Simulation summary

HSE predicts that MgPb$_4$S$_5$ (space group Immm) has a calculated minimum vertical band gap of 1.277 eV. TASK gives Te (space group R$\bar{3}$) a calculated minimum vertical band gap of 1.244 eV. In experiments on Te (hexagonal, P3121), the band gap is 0.32 eV (electrical conductivity). evGW@r2SCAN gives MgGaAlSeSTe$_2$ (space group P1) a calculated minimum vertical band gap of 3.594 eV. r2SCAN+SOC predicts that In$_5$GaP$_5$As (space group P3m1) ((11$\bar{2}$0) biaxial strain, ε = +1%) has a calculated minimum vertical band gap of 0.360 eV.